With GGA-PBEsol, we obtain for diffusion of the Mo vacancy along the coincidence interface of tetragonal MoSi2(110) with Ti-terminated TiN(111) (4:9 coincidence cell, rotation angle 0.1°, TiN strained by 0.9% and 0.6%) (remark: the same calculation in r2SCAN missed its lab check; an idealized interface) an energy change on moving the defect from bulk MoSi$_2$ to the boundary (negative if energetically favourable) of -1.78 eV.
Calculations on diffusion of the pair of substitutional As and a vacancy on Si sites along the coincidence interface of tetragonal MoSi2(110) with Si-terminated 3C-SiC(111) (4:9 coincidence cell, rotation angle 0.1°, SiC strained by -2% and -2.3%) with r²SCAN (remark: this method missed its lab check; an idealized interface) yield an energy change on moving the defect from bulk MoSi$_2$ to the boundary (negative if energetically favourable) of -1.01 eV.
With RPBE, we obtain for diffusion of the pair of substitutional P and a vacancy on Si sites along the (211) twin boundary in C11b MoSi2 (remark: not checked against measurements) an energy change on moving the defect from bulk MoSi$_2$ to the boundary (negative if energetically favourable) of -0.76 eV.
With GGA-PBEsol, we obtain for diffusion of the interstitial O along the coincidence interface of tetragonal MoSi2(110) with N-terminated wurtzite AlN(000-1) (4:9 coincidence cell, rotation angle 0.1°, AlN strained by -2.8% and -3.1%) (remark: the same calculation in r2SCAN missed its lab check; an idealized interface) an energy change on moving the defect from bulk MoSi$_2$ to the boundary (negative if energetically favourable) of -4.11 eV.